We ran r2SCAN+rVV10 on C<sub>16</sub>H<sub>19</sub>NO<sub>2</sub> (C2) and found that its C 2p orbital occupancy per atom is 2.9, its occupied C 2p band centre relative to the VBM is -4.22 eV, its H 1s orbital occupancy per atom is 0.7, its occupied H 1s band centre relative to the VBM is -5.32 eV, its O 2p orbital occupancy per atom is 4.7 and its occupied O 2p band centre relative to the VBM is -2.76 eV. We ran DFT-r2SCAN on Sr<sub>2</sub>ScTiO<sub>6</sub> (C2/m) and found that its d ln μ/d ln V of the magnetic moment μ is 0.43 and its K is 154 GPa.